Ti5CuSb2 in I4/mcm was studied in r²SCAN-L, where its density of states within about 0.4 eV of the Fermi level equals 1.146 states/eV per atom. Within r²SCAN+SOC, InTi$_3$ in No. 221 (remark: doubtful) is found to have a mean Fermi velocity of 2.037 10⁵ m/s. Within r²SCAN, aluminum at the cobalt position in Co$_2$La$_2$Mg in No. 127 (site fraction 1/12) (remark: doubtful) is found to have a lattice constant a of 7.829 Å, a lattice constant c of 3.968 Å, a mean distance from the doped site to its nearest neighbour of 2.384 Å and a change in volume per atom of 9.076 %. Within PET-OMAD-S+D3(BJ) (machine-learned potential), PtSn$_4$S$_5$Se$_5$ in No. 8 is found to have a shear modulus (Hill average) of 22.93 GPa, a Young's modulus (Hill average) of 59.11 GPa and a Poisson's ratio (Hill average) of 0.289.